Relaxed structures from a DFT study of an As vacancy near the interface of pseudomorphic In0.5Ga0.5As on InP(001)

They can include metastable forms and reference structures, such as a clean host or a free molecule. Learned potentials proposed many of the starting structures, and made any amorphous part.

A periodic cell (As55Ga24In72P40, charge -1), relaxed in r2SCAN:
191
Lattice="11.8138 0 0 0 11.8138 0 0 0 35.5036" pbc="T T T"
As 4.351 1.597 0.776
As 10.255 1.599 0.775
As 1.506 4.367 0.774
As 7.416 4.365 0.773
As 4.347 7.505 0.775
As 10.255 7.506 0.777
As 1.507 10.271 0.773
As 7.407 10.28 0.774
In 5.882 0.039 2.233
In 11.789 0.032 2.217
In 5.883 5.939 2.218
In 11.79 5.941 2.225
Ga 8.825 8.899 2.247
Ga 2.93 2.989 2.251
Ga 8.836 2.989 2.256
Ga 2.924 8.892 2.256
As 1.571 1.502 3.691
As 7.474 1.518 3.712
As 4.273 4.49 3.697
As 10.179 4.488 3.704
As 1.568 7.409 3.708
As 7.475 7.411 3.696
As 4.271 10.39 3.702
As 10.168 10.4 3.689
Ga 2.92 0.049 5.178
Ga 8.827 0.052 5.184
In 5.878 3.025 5.179
In 11.79 2.999 5.158
Ga 2.927 5.951 5.189
Ga 8.829 5.963 5.183
In 5.863 8.89 5.168
In 11.757 8.905 5.15
As 4.286 1.529 6.624
As 10.186 1.54 6.636
As 1.558 4.48 6.635
As 10.186 7.429 6.649
As 1.535 10.384 6.608
As 7.463 10.379 6.621
As 7.434 4.55 6.656
As 4.277 7.422 6.655
In 5.841 0.006 8.096
In 11.805 0.068 8.103
Ga 2.931 3.01 8.099
Ga 8.829 3.074 8.062
In 11.788 5.956 8.129
Ga 2.891 8.91 8.092
Ga 8.776 8.88 8.105
In 5.883 6.036 8.225
As 7.416 1.603 9.488
As 4.231 10.367 9.536
As 1.57 1.548 9.567
As 4.297 4.449 9.584
As 10.158 4.514 9.586
As 1.554 7.438 9.589
As 10.209 10.33 9.552
As 7.411 7.587 9.711
Ga 9.104 0.35 10.674
Ga 2.988 0.094 11.03
In 11.804 3.043 11.024
Ga 2.953 5.952 11.04
In 5.807 2.94 11.142
Ga 8.809 6.024 11.07
In 11.778 8.872 11.134
In 5.944 9.305 11.26
As 4.386 7.421 12.43
As 10.252 1.46 12.492
As 1.582 4.479 12.509
As 7.487 4.45 12.483
As 1.645 10.348 12.477
As 4.466 1.265 12.616
As 10.073 7.519 12.6
In 6.569 10.883 13.647
Ga 3.021 2.878 13.843
Ga 8.805 2.907 13.923
Ga 3.009 8.813 13.925
In 5.906 5.93 13.98
In 11.741 5.953 13.97
In 0.038 11.743 13.984
Ga 8.633 9.074 14.136
As 7.466 1.251 15.189
As 4.462 10.266 15.293
As 1.646 1.475 15.374
As 4.326 4.346 15.368
As 10.223 4.33 15.389
As 1.628 7.364 15.4
As 7.534 7.317 15.507
As 10.309 10.272 15.5
In 5.952 2.793 16.742
Ga 3.068 11.767 16.735
Ga 8.899 0 16.797
Ga 2.976 5.834 16.814
In 0.035 2.897 16.881
Ga 8.875 5.788 16.868
In 5.889 8.785 16.925
In 0.085 8.801 16.951
As 4.41 1.33 18.287
As 10.297 1.345 18.324
As 7.444 4.373 18.284
As 1.557 4.48 18.318
As 4.361 7.206 18.343
As 10.295 7.222 18.321
As 1.652 10.409 18.297
As 7.479 10.396 18.29
In 2.986 2.899 19.848
In 8.883 2.893 19.891
In 5.937 5.81 19.886
In 0.021 5.863 19.928
In 2.989 8.815 19.89
In 8.877 8.82 19.851
In 0.051 11.76 19.882
In 5.945 11.761 19.899
P 7.392 7.346 21.35
P 7.392 1.445 21.392
P 1.495 1.456 21.367
P 4.454 4.352 21.378
P 10.36 4.366 21.388
P 1.488 7.367 21.389
P 4.472 10.279 21.385
P 10.376 10.273 21.357
In 2.976 5.865 22.83
In 8.875 5.874 22.83
In 2.976 11.776 22.829
In 8.89 11.765 22.826
In 0.024 2.91 22.869
In 5.925 2.908 22.879
In 0.014 8.826 22.874
In 5.937 8.809 22.862
P 4.434 1.436 24.343
P 10.345 1.436 24.334
P 1.495 4.406 24.335
P 7.399 4.41 24.336
P 4.439 7.345 24.333
P 10.339 7.348 24.337
P 1.494 10.317 24.335
P 7.408 10.305 24.331
In 2.964 2.928 25.814
In 8.873 2.927 25.807
In 0.011 5.88 25.808
In 5.918 5.881 25.813
In 2.966 8.834 25.807
In 8.873 8.833 25.817
In 0.013 11.788 25.813
In 5.923 11.78 25.806
P 1.478 1.461 27.296
P 7.386 1.458 27.29
P 4.434 4.415 27.295
P 10.341 4.414 27.292
P 1.478 7.367 27.291
P 7.384 7.366 27.297
P 4.436 10.319 27.292
P 10.343 10.322 27.296
In 0.002 2.942 28.772
In 5.911 2.939 28.769
In 2.956 5.896 28.772
In 8.864 5.894 28.772
In 0.004 8.847 28.771
In 5.909 8.848 28.773
In 2.958 11.801 28.771
In 8.864 11.803 28.772
P 4.419 1.482 30.25
P 10.325 1.483 30.252
P 1.476 4.421 30.252
P 7.382 4.419 30.251
P 4.417 7.389 30.253
P 10.325 7.389 30.251
P 1.476 10.327 30.251
P 7.383 10.327 30.251
In 5.901 0.002 31.711
In 11.808 0.002 31.712
In 5.901 5.909 31.712
In 11.808 5.909 31.712
In 2.948 2.956 31.752
In 8.854 2.956 31.752
In 2.946 8.863 31.752
In 8.854 8.863 31.752
P 1.456 1.466 33.212
P 7.362 1.466 33.211
P 4.422 4.465 33.212
P 10.328 4.466 33.211
P 1.455 7.372 33.212
P 7.361 7.374 33.213
P 4.42 10.373 33.209
P 10.328 10.373 33.212
In 2.94 0.017 34.723
In 8.845 0.019 34.722
In 5.893 2.968 34.671
In 11.799 2.97 34.67
In 2.939 5.924 34.723
In 8.847 5.925 34.723
In 5.888 8.879 34.671
In 11.798 8.875 34.671

A periodic cell (As55Ga24In72P40, net moment 1 μB), relaxed in r2SCAN:
191
Lattice="11.8138 0 0 0 11.8138 0 0 0 35.5036" pbc="T T T"
As 4.36 1.595 0.782
As 10.263 1.594 0.786
As 1.516 4.364 0.788
As 7.424 4.36 0.783
As 4.356 7.501 0.783
As 10.268 7.501 0.784
As 1.518 10.266 0.782
As 7.424 10.28 0.791
In 5.894 0.043 2.239
In 11.8 0.026 2.223
In 5.896 5.938 2.223
In 11.802 5.94 2.234
Ga 2.943 2.984 2.26
Ga 8.845 2.985 2.265
Ga 2.939 8.889 2.263
Ga 8.852 8.897 2.257
As 1.587 1.49 3.701
As 7.488 1.514 3.73
As 4.291 4.485 3.709
As 10.19 4.487 3.713
As 1.585 7.406 3.721
As 7.493 7.412 3.697
As 4.288 10.388 3.709
As 10.201 10.388 3.715
Ga 2.934 0.036 5.188
Ga 8.842 0.036 5.19
In 5.899 3.03 5.194
In 11.8 2.987 5.151
Ga 2.946 5.948 5.193
Ga 8.841 5.965 5.185
In 5.899 8.904 5.163
In 11.804 8.906 5.188
As 4.303 1.517 6.629
As 10.204 1.524 6.633
As 1.569 4.47 6.631
As 4.313 7.432 6.648
As 7.486 10.371 6.649
As 7.462 4.555 6.676
As 10.196 7.433 6.659
As 1.586 10.379 6.67
In 5.882 0.037 8.108
In 11.772 0.038 8.124
Ga 2.94 2.996 8.079
Ga 8.839 3.031 8.061
In 11.8 5.951 8.109
Ga 2.972 8.901 8.127
Ga 8.838 8.902 8.139
In 5.907 6.056 8.215
As 1.577 1.524 9.545
As 7.484 1.562 9.509
As 4.296 4.473 9.552
As 10.189 4.477 9.562
As 1.584 7.425 9.57
As 4.356 10.346 9.613
As 10.164 10.383 9.609
As 7.452 7.588 9.749
Ga 2.958 0.042 10.976
Ga 8.73 0.059 11.042
In 5.871 2.972 11.004
In 11.795 2.987 11.016
Ga 2.962 5.948 11.02
Ga 8.798 5.928 11.022
In 0.004 8.928 11.027
In 6.021 9.228 11.403
As 4.377 1.4 12.472
As 10.226 1.462 12.457
As 1.631 4.417 12.467
As 7.492 4.415 12.485
As 10.262 7.341 12.464
As 4.354 7.412 12.458
As 1.635 10.349 12.479
In 6.096 11.401 13.486
Ga 2.986 2.888 13.906
Ga 8.848 2.885 13.912
In 5.868 5.867 13.928
Ga 2.976 8.819 13.937
In 0.014 11.8 13.915
In 0.029 5.828 13.987
Ga 9.105 8.508 14.226
As 7.449 1.276 15.196
As 4.383 10.312 15.308
As 1.606 1.464 15.394
As 4.31 4.346 15.397
As 10.199 4.338 15.403
As 1.606 7.366 15.408
As 10.236 10.287 15.4
As 7.454 7.298 15.484
In 5.914 2.781 16.772
Ga 2.957 5.851 16.835
Ga 2.997 11.763 16.776
Ga 8.808 11.77 16.798
In 0.003 2.901 16.9
Ga 8.861 5.791 16.884
In 0.018 8.795 16.926
In 5.865 8.863 16.904
As 4.366 1.321 18.304
As 10.253 1.315 18.287
As 7.411 4.38 18.276
As 1.539 4.483 18.322
As 4.365 7.236 18.315
As 10.26 7.227 18.327
As 1.569 10.4 18.294
As 7.449 10.389 18.325
In 2.959 2.905 19.868
In 8.859 2.884 19.877
In 5.909 5.824 19.891
In 0.002 5.86 19.935
In 2.952 8.813 19.877
In 8.855 8.811 19.887
In 5.904 11.771 19.927
In 11.812 11.763 19.899
P 1.461 1.455 21.363
P 7.371 1.452 21.389
P 4.432 4.362 21.376
P 10.333 4.359 21.373
P 7.364 7.341 21.36
P 1.466 7.369 21.383
P 4.431 10.273 21.378
P 10.344 10.274 21.373
In 2.953 5.869 22.841
In 8.855 5.865 22.839
In 2.946 11.778 22.838
In 8.861 11.771 22.845
In 5.904 2.917 22.885
In 11.812 2.912 22.876
In 5.903 8.81 22.871
In 11.811 8.826 22.885
P 4.413 1.437 24.336
P 10.325 1.438 24.338
P 1.474 4.405 24.333
P 7.381 4.407 24.341
P 4.417 7.344 24.339
P 10.321 7.343 24.334
P 1.475 10.317 24.34
P 7.38 10.303 24.331
In 2.948 2.929 25.82
In 8.857 2.928 25.821
In 5.903 5.882 25.823
In 11.809 5.881 25.818
In 2.949 8.836 25.82
In 8.855 8.833 25.82
In 5.902 11.784 25.814
In 11.809 11.79 25.823
P 1.466 1.46 27.298
P 7.371 1.456 27.294
P 4.421 4.412 27.297
P 10.329 4.413 27.297
P 1.465 7.365 27.296
P 7.373 7.365 27.299
P 4.423 10.319 27.297
P 10.328 10.318 27.296
In 5.901 2.941 28.778
In 11.808 2.942 28.78
In 2.947 5.896 28.78
In 8.855 5.895 28.782
In 5.901 8.849 28.78
In 11.807 8.848 28.78
In 2.948 11.802 28.78
In 8.853 11.802 28.78
P 4.413 1.48 30.257
P 10.32 1.48 30.256
P 1.471 4.418 30.257
P 7.377 4.418 30.257
P 4.413 7.387 30.257
P 10.32 7.387 30.258
P 1.471 10.325 30.257
P 7.378 10.325 30.257
In 5.899 0.002 31.719
In 11.806 0.003 31.72
In 5.9 5.91 31.721
In 11.806 5.908 31.72
In 2.945 2.955 31.761
In 8.853 2.956 31.759
In 2.947 8.863 31.76
In 8.852 8.863 31.761
P 1.457 1.463 33.221
P 7.365 1.464 33.217
P 4.423 4.463 33.219
P 10.331 4.462 33.219
P 1.458 7.369 33.217
P 7.364 7.372 33.223
P 4.424 10.37 33.22
P 10.33 10.37 33.219
In 2.945 0.015 34.731
In 8.85 0.018 34.728
In 5.898 2.969 34.676
In 11.804 2.97 34.681
In 2.944 5.922 34.73
In 8.852 5.923 34.731
In 5.899 8.881 34.684
In 11.805 8.874 34.675

A periodic cell (As55Ga24In72P40, charge +1), relaxed in r2SCAN:
191
Lattice="11.8138 0 0 0 11.8138 0 0 0 35.5036" pbc="T T T"
As 4.372 1.599 0.774
As 10.276 1.599 0.778
As 1.53 4.365 0.78
As 7.437 4.362 0.773
As 4.368 7.505 0.778
As 10.28 7.505 0.775
As 1.53 10.268 0.772
As 7.436 10.28 0.783
In 0.003 0.032 2.204
In 5.908 0.046 2.22
Ga 2.958 2.989 2.247
Ga 8.86 2.991 2.248
In 0.003 5.945 2.215
In 5.908 5.938 2.205
Ga 2.949 8.894 2.249
Ga 8.864 8.898 2.243
As 1.603 1.493 3.692
As 7.5 1.519 3.715
As 4.305 4.49 3.702
As 10.206 4.494 3.701
As 1.599 7.408 3.712
As 7.507 7.408 3.688
As 4.301 10.395 3.697
As 10.215 10.395 3.7
In 0.009 3.001 5.128
In 5.903 8.897 5.136
Ga 2.956 0.046 5.17
Ga 8.859 0.047 5.162
In 5.913 3.031 5.174
Ga 2.962 5.953 5.179
Ga 8.86 5.968 5.168
In 0 8.909 5.161
As 4.322 1.526 6.627
As 10.221 1.536 6.612
As 1.588 4.475 6.623
As 4.326 7.435 6.645
As 10.211 7.44 6.649
As 1.613 10.37 6.645
As 7.497 10.374 6.616
As 7.471 4.562 6.663
Ga 8.873 3.064 8.024
In 0.017 0.063 8.064
Ga 2.961 3.009 8.071
In 0.006 5.959 8.091
Ga 2.988 8.902 8.121
Ga 8.809 8.89 8.096
In 5.878 11.812 8.076
In 5.921 6.063 8.209
As 1.596 1.536 9.537
As 7.463 1.591 9.463
As 10.235 10.342 9.548
As 4.323 4.472 9.555
As 10.204 4.494 9.553
As 1.599 7.428 9.566
As 4.365 10.344 9.62
As 7.455 7.606 9.746
Ga 9.144 0.364 10.668
Ga 2.974 0.055 10.966
In 0.027 3.034 10.998
In 5.878 2.986 11.047
Ga 8.813 5.95 11.007
Ga 2.991 5.964 11.011
In 0.046 8.915 11.064
In 6.04 9.257 11.419
As 4.371 1.406 12.484
As 10.271 1.489 12.482
As 1.65 4.445 12.477
As 7.504 4.444 12.481
As 4.379 7.429 12.463
As 10.261 7.352 12.466
As 1.668 10.358 12.482
In 6.021 11.405 13.581
Ga 2.986 2.9 13.915
Ga 8.816 2.907 13.916
In 5.872 5.877 13.946
Ga 2.979 8.806 13.948
In 0.043 11.766 13.939
In 0.024 5.837 13.995
Ga 9.099 8.518 14.229
As 7.448 1.282 15.201
As 1.604 1.476 15.395
As 10.202 4.332 15.398
As 4.314 4.351 15.401
As 1.604 7.366 15.414
As 4.357 10.286 15.352
As 10.233 10.289 15.405
As 7.46 7.304 15.492
In 5.918 2.793 16.788
Ga 2.96 5.854 16.845
Ga 2.986 11.776 16.797
Ga 8.813 11.779 16.809
In 0.003 2.905 16.916
Ga 8.866 5.791 16.89
In 0.021 8.798 16.939
In 5.877 8.856 16.936
As 4.371 1.325 18.307
As 10.255 1.319 18.294
As 7.418 4.386 18.282
As 1.543 4.486 18.324
As 4.365 7.233 18.325
As 10.265 7.226 18.328
As 1.568 10.405 18.302
As 7.457 10.397 18.33
In 2.963 2.908 19.878
In 8.862 2.889 19.889
In 5.914 5.826 19.904
In 0.007 5.863 19.944
In 2.955 8.816 19.888
In 8.862 8.813 19.895
In 0 11.767 19.913
In 5.908 11.774 19.937
P 1.466 1.458 21.365
P 7.375 1.455 21.391
P 4.438 4.363 21.379
P 10.339 4.362 21.375
P 7.37 7.344 21.361
P 1.47 7.371 21.385
P 4.436 10.276 21.38
P 10.349 10.275 21.376
In 2.959 5.871 22.846
In 8.861 5.868 22.845
In 2.951 11.781 22.844
In 0.004 2.915 22.882
In 5.909 2.919 22.893
In 0.003 8.828 22.892
In 5.91 8.813 22.876
In 8.866 11.773 22.851
P 4.42 1.439 24.337
P 10.332 1.439 24.337
P 1.481 4.407 24.334
P 7.388 4.41 24.34
P 4.424 7.346 24.338
P 10.328 7.345 24.335
P 1.482 10.319 24.34
P 7.387 10.305 24.331
In 2.955 2.931 25.822
In 8.864 2.93 25.822
In 0.003 5.883 25.82
In 5.91 5.885 25.824
In 2.957 8.838 25.821
In 8.863 8.835 25.822
In 0.003 11.792 25.825
In 5.91 11.786 25.816
P 1.474 1.461 27.297
P 7.379 1.458 27.291
P 4.429 4.414 27.295
P 10.337 4.414 27.295
P 1.473 7.367 27.294
P 7.381 7.367 27.297
P 4.431 10.321 27.295
P 10.336 10.32 27.295
In 0.003 2.945 28.777
In 5.91 2.943 28.775
In 2.956 5.898 28.777
In 8.864 5.897 28.779
In 0.003 8.851 28.776
In 5.91 8.851 28.777
In 2.957 11.804 28.778
In 8.862 11.804 28.776
P 4.423 1.482 30.253
P 10.329 1.482 30.252
P 1.481 4.42 30.253
P 7.387 4.42 30.253
P 4.423 7.389 30.253
P 10.329 7.389 30.254
P 1.481 10.327 30.253
P 7.388 10.327 30.253
In 0.002 0.005 31.712
In 5.91 0.004 31.712
In 0.003 5.911 31.712
In 5.91 5.913 31.713
In 2.956 2.958 31.753
In 8.863 2.958 31.752
In 2.957 8.865 31.753
In 8.862 8.865 31.753
P 1.468 1.466 33.215
P 7.376 1.464 33.212
P 4.434 4.465 33.214
P 10.342 4.465 33.214
P 1.469 7.371 33.213
P 7.374 7.374 33.217
P 4.435 10.372 33.214
P 10.34 10.373 33.214
In 2.957 0.019 34.718
In 8.863 0.021 34.718
In 0.003 2.973 34.668
In 5.91 2.971 34.663
In 2.956 5.926 34.719
In 8.864 5.926 34.718
In 0.003 8.878 34.663
In 5.909 8.882 34.672

A periodic cell (As55Ga24In72P40, charge +3), relaxed in r2SCAN:
191
Lattice="11.8138 0 0 0 11.8138 0 0 0 35.5036" pbc="T T T"
As 4.364 1.6 0.767
As 10.268 1.6 0.772
As 1.526 4.363 0.775
As 7.434 4.36 0.767
As 4.361 7.507 0.771
As 10.273 7.506 0.769
As 1.527 10.266 0.767
As 7.433 10.278 0.776
In 5.904 0.045 2.217
In 11.811 0.03 2.202
In 5.903 5.937 2.202
In 11.812 5.944 2.214
Ga 8.86 8.897 2.249
Ga 2.954 2.987 2.253
Ga 8.855 2.99 2.255
Ga 2.945 8.892 2.255
As 1.597 1.488 3.687
As 7.495 1.515 3.71
As 4.3 4.494 3.696
As 10.2 4.497 3.697
As 1.593 7.404 3.707
As 7.502 7.404 3.682
As 4.296 10.398 3.69
As 10.21 10.397 3.696
In 0.004 2.999 5.13
In 5.898 8.897 5.137
Ga 2.951 0.043 5.179
Ga 8.854 0.045 5.171
In 5.908 3.03 5.174
Ga 2.957 5.952 5.188
Ga 8.854 5.968 5.179
In 11.809 8.908 5.164
As 4.317 1.527 6.622
As 10.217 1.536 6.609
As 1.583 4.471 6.62
As 4.322 7.438 6.64
As 10.203 7.444 6.647
As 1.608 10.366 6.642
As 7.492 10.37 6.613
As 7.464 4.559 6.66
Ga 8.866 3.061 8.031
In 0.011 0.059 8.066
Ga 2.956 3.006 8.078
In 0 5.958 8.091
Ga 2.983 8.899 8.131
Ga 8.802 8.89 8.107
In 5.871 11.811 8.076
In 5.917 6.062 8.211
As 1.591 1.529 9.535
As 7.455 1.587 9.46
As 10.2 4.493 9.548
As 10.229 10.344 9.547
As 4.318 4.473 9.55
As 1.593 7.423 9.564
As 4.359 10.346 9.617
As 7.446 7.602 9.748
Ga 9.137 0.364 10.672
Ga 2.967 0.053 10.975
In 0.022 3.031 10.997
In 5.871 2.982 11.045
Ga 8.808 5.945 11.011
Ga 2.985 5.959 11.015
In 0.038 8.911 11.062
In 6.032 9.257 11.419
As 4.367 1.404 12.483
As 10.267 1.491 12.479
As 1.648 4.437 12.474
As 7.497 4.439 12.477
As 10.263 7.343 12.464
As 4.373 7.43 12.458
As 1.661 10.35 12.479
In 6.017 11.4 13.573
Ga 2.982 2.894 13.914
Ga 8.809 2.904 13.922
In 5.863 5.873 13.943
In 0.038 11.765 13.938
In 0.021 5.827 13.99
Ga 2.971 8.8 13.954
Ga 9.105 8.504 14.233
As 7.442 1.273 15.195
As 4.353 10.284 15.347
As 1.601 1.469 15.393
As 4.309 4.349 15.396
As 10.199 4.328 15.396
As 1.598 7.357 15.413
As 10.229 10.289 15.402
As 7.454 7.294 15.489
In 5.914 2.787 16.782
Ga 2.955 5.849 16.848
Ga 2.982 11.768 16.8
Ga 8.807 11.775 16.811
In 11.812 2.9 16.912
Ga 8.86 5.787 16.891
In 0.013 8.795 16.934
In 5.874 8.852 16.93
As 4.371 1.32 18.302
As 10.253 1.315 18.289
As 7.411 4.377 18.276
As 1.538 4.477 18.321
As 4.366 7.231 18.319
As 10.263 7.221 18.323
As 1.562 10.396 18.297
As 7.452 10.389 18.326
In 2.96 2.901 19.88
In 8.858 2.884 19.893
In 5.912 5.821 19.908
In 0.003 5.857 19.946
In 2.953 8.811 19.892
In 8.859 8.806 19.898
In 5.906 11.769 19.941
In 11.81 11.76 19.918
P 7.372 1.449 21.389
P 1.463 1.452 21.362
P 4.435 4.357 21.375
P 10.335 4.357 21.372
P 7.367 7.338 21.358
P 1.467 7.365 21.381
P 4.433 10.271 21.377
P 10.345 10.27 21.373
In 2.956 5.866 22.849
In 8.858 5.863 22.848
In 2.948 11.776 22.846
In 0 2.91 22.883
In 5.906 2.914 22.895
In 0.001 8.823 22.894
In 5.906 8.807 22.879
In 8.863 11.767 22.855
P 4.416 1.435 24.334
P 10.329 1.435 24.334
P 1.476 4.403 24.33
P 7.385 4.405 24.338
P 4.42 7.341 24.335
P 10.325 7.342 24.332
P 1.478 10.314 24.337
P 7.382 10.3 24.329
In 2.951 2.927 25.822
In 8.861 2.925 25.823
In 0 5.878 25.82
In 5.907 5.88 25.826
In 2.954 8.833 25.823
In 8.859 8.83 25.824
In 0 11.787 25.826
In 5.906 11.782 25.817
P 1.47 1.458 27.293
P 7.375 1.454 27.288
P 4.425 4.41 27.292
P 10.333 4.411 27.291
P 1.469 7.363 27.29
P 7.376 7.363 27.294
P 4.426 10.317 27.292
P 10.332 10.316 27.291
In -0.001 2.941 28.777
In 5.906 2.939 28.775
In 2.952 5.894 28.777
In 8.86 5.893 28.779
In 5.906 8.847 28.777
In 11.813 8.847 28.776
In 2.953 11.801 28.778
In 8.858 11.8 28.776
P 4.418 1.48 30.249
P 10.324 1.48 30.248
P 1.476 4.417 30.249
P 7.382 4.417 30.249
P 4.418 7.387 30.249
P 10.324 7.387 30.25
P 1.476 10.324 30.249
P 7.383 10.324 30.249
In 5.906 0.002 31.71
In 11.812 0.003 31.71
In 5.906 5.91 31.712
In 11.812 5.908 31.71
In 2.952 2.956 31.752
In 8.859 2.956 31.751
In 2.952 8.862 31.752
In 8.858 8.863 31.752
P 1.462 1.464 33.21
P 7.37 1.463 33.207
P 4.429 4.465 33.209
P 10.337 4.464 33.209
P 1.464 7.369 33.208
P 7.369 7.373 33.212
P 4.43 10.371 33.209
P 10.336 10.372 33.208
In 2.952 0.017 34.716
In 8.859 0.02 34.716
In 5.906 2.97 34.661
In 11.812 2.972 34.667
In 2.951 5.924 34.717
In 8.86 5.925 34.716
In 5.905 8.882 34.67
In 11.812 8.876 34.661

A periodic cell (As55Ga24In72P40, charge +3), relaxed in HSE06:
191
Lattice="11.8138 0 0 0 11.8138 0 0 0 35.5036" pbc="T T T"
As 4.376 1.581 0.729
As 10.283 1.582 0.731
As 1.532 4.354 0.729
As 7.439 4.354 0.727
As 4.374 7.487 0.73
As 10.284 7.487 0.73
As 1.532 10.259 0.728
As 7.436 10.266 0.725
In 0.007 0.018 2.144
In 5.91 0.019 2.148
In 0.005 5.924 2.148
In 5.907 5.919 2.145
Ga 2.956 2.971 2.185
Ga 8.864 2.977 2.185
Ga 2.951 8.874 2.186
Ga 8.86 8.883 2.176
As 1.6 1.477 3.646
As 7.503 1.486 3.647
As 4.307 4.47 3.649
As 7.503 7.389 3.634
As 4.306 10.376 3.643
As 10.219 10.378 3.639
As 10.22 4.472 3.65
As 1.599 7.379 3.654
Ga 2.959 0.024 5.103
Ga 8.875 0.037 5.09
In 0.012 2.98 5.073
In 5.903 2.977 5.075
Ga 2.952 5.92 5.117
Ga 8.866 5.949 5.091
In 5.894 8.867 5.059
In 11.805 8.876 5.066
As 7.493 10.354 6.537
As 4.32 1.506 6.583
As 10.236 1.512 6.576
As 1.586 4.444 6.592
As 7.488 4.482 6.557
As 4.322 7.409 6.589
As 10.233 7.409 6.588
As 1.579 10.35 6.563
In 0.025 0.036 8.014
In 5.926 0.01 7.984
Ga 2.957 2.974 8.033
Ga 8.885 3.039 7.971
In 0.006 5.929 8.043
In 5.906 5.926 8.043
Ga 2.921 8.867 8.006
Ga 8.848 8.907 7.974
As 7.469 1.576 9.439
As 1.595 1.498 9.528
As 4.316 4.445 9.53
As 10.226 4.453 9.527
As 1.587 7.405 9.537
As 7.554 7.423 9.541
As 10.238 10.324 9.513
As 4.288 10.401 9.483
Ga 9.179 0.371 10.626
In 5.591 8.577 10.723
Ga 2.92 0.008 10.992
In 0.01 2.978 10.985
In 5.916 3.001 11.002
Ga 2.922 5.888 10.985
Ga 8.855 5.882 11.01
In 0.031 8.888 11.023
As 4.301 1.499 12.433
As 10.245 1.47 12.502
As 1.574 4.437 12.483
As 7.493 4.446 12.486
As 4.285 7.321 12.543
As 10.255 7.356 12.464
As 1.603 10.353 12.486
Ga 2.929 2.964 13.947
Ga 8.857 2.979 13.922
Ga 2.914 8.848 13.942
In 0.017 5.873 14.017
In 5.909 5.854 14.007
In 0.031 11.792 13.983
In 5.592 0.269 14.292
Ga 9.175 8.482 14.31
As 1.594 1.492 15.434
As 7.555 1.482 15.428
As 4.307 4.373 15.443
As 10.222 4.369 15.44
As 1.597 7.395 15.445
As 7.461 7.324 15.526
As 4.278 10.227 15.483
As 10.235 10.319 15.454
Ga 2.955 5.884 16.897
Ga 2.922 11.802 16.92
Ga 8.847 11.775 16.948
In 0.007 2.932 16.969
In 5.905 2.935 16.975
Ga 8.879 5.823 16.95
In 0.023 8.825 16.996
In 5.917 8.849 17.037
As 4.364 1.357 18.37
As 10.278 1.361 18.371
As 1.54 4.509 18.369
As 7.444 4.474 18.402
As 4.36 7.257 18.382
As 10.273 7.26 18.379
As 1.535 10.414 18.394
As 7.449 10.417 18.416
In 2.951 2.94 19.95
In 8.868 2.914 19.976
In 0.007 5.884 20.002
In 5.902 5.883 20.008
In 2.957 8.836 19.966
In 8.872 8.828 19.974
In 5.893 11.807 20.019
In 11.807 11.799 20.011
P 1.471 1.484 21.423
P 7.374 1.476 21.44
P 4.433 4.387 21.429
P 10.346 4.39 21.426
P 1.469 7.386 21.429
P 7.375 7.381 21.429
P 4.433 10.297 21.432
P 10.345 10.296 21.434
In 0.004 2.939 22.938
In 5.906 2.941 22.944
In 2.954 5.89 22.903
In 8.864 5.887 22.903
In 0.004 8.844 22.943
In 5.908 8.843 22.94
In 2.95 11.801 22.903
In 8.86 11.793 22.91
P 4.423 1.457 24.37
P 10.332 1.458 24.368
P 1.482 4.425 24.37
P 7.389 4.425 24.371
P 4.424 7.363 24.369
P 10.331 7.363 24.369
P 1.481 10.333 24.371
P 7.386 10.328 24.373
In 2.954 2.944 25.853
In 8.863 2.943 25.852
In 0.001 5.897 25.853
In 5.908 5.898 25.853
In 8.862 8.848 25.854
In 2.955 8.851 25.852
In 0.001 11.805 25.853
In 5.907 11.804 25.853
P 1.475 1.47 27.309
P 7.382 1.47 27.307
P 4.431 4.424 27.308
P 10.338 4.424 27.308
P 1.475 7.377 27.308
P 7.382 7.377 27.309
P 4.431 10.33 27.309
P 10.338 10.331 27.308
In 0.002 2.95 28.782
In 5.909 2.95 28.781
In 2.955 5.904 28.782
In 8.862 5.903 28.783
In 0.002 8.857 28.781
In 5.908 8.857 28.782
In 2.955 11.811 28.783
In 8.862 11.811 28.782
P 4.425 1.484 30.246
P 10.332 1.484 30.246
P 1.482 4.423 30.246
P 7.388 4.423 30.246
P 4.425 7.391 30.246
P 10.331 7.391 30.246
P 1.481 10.33 30.246
P 7.388 10.33 30.246
In 0.002 0.004 31.693
In 5.909 0.003 31.692
In 2.955 2.957 31.73
In 8.863 2.958 31.729
In 0.002 5.91 31.692
In 5.909 5.91 31.693
In 2.955 8.864 31.73
In 8.862 8.864 31.73
P 1.471 1.461 33.187
P 7.378 1.462 33.185
P 4.436 4.458 33.186
P 10.343 4.459 33.186
P 1.471 7.368 33.186
P 7.377 7.369 33.187
P 4.436 10.366 33.185
P 10.342 10.366 33.186
In 0.002 2.964 34.621
In 5.909 2.962 34.62
In 0.002 8.87 34.62
In 5.907 8.87 34.621
In 2.957 0.01 34.67
In 8.864 0.014 34.669
In 2.955 5.917 34.669
In 8.863 5.918 34.669
